First-principles data

[PBE] La2O2(CO3) [Ama2]: formation enthalpy = -2.8 eV atom⁻¹
[HSE06] Na3AcCl6 [P21/c]: formation enthalpy = -2.2 eV atom⁻¹
[r2SCAN+rVV10] Ni2MnCl6 [P-31m]: formation enthalpy = -1.3 eV atom⁻¹
[r²SCAN] Heusler AgAuZn2: formation enthalpy = -0.2 eV atom⁻¹
[r2SCANh] Mg5Al2O8 [R3m]: formation enthalpy = -3.1 eV atom⁻¹
[r2SCAN+rVV10] NdCu4Te4 [R-3m]: formation enthalpy = -0.4 eV atom⁻¹
[r²SCAN] MgMo2S4 [P-1]: formation enthalpy = -1.1 eV atom⁻¹
[r²SCAN] CaPtAu4 [P63mc]: formation enthalpy = -0.4 eV atom⁻¹
[r2SCAN+rVV10] CsTaN2Br6 [R3m]: formation enthalpy = -1.1 eV atom⁻¹
[r2SCAN+rVV10] Na2RuTaO6 [P21/c]: formation enthalpy = -2.2 eV atom⁻¹
[r²SCAN] Mn2CrTiS6 [C2]: formation enthalpy = -1.1 eV atom⁻¹
[r2SCAN+rVV10] Na2BeGe3 [Pmmn]: formation enthalpy = -0.1 eV atom⁻¹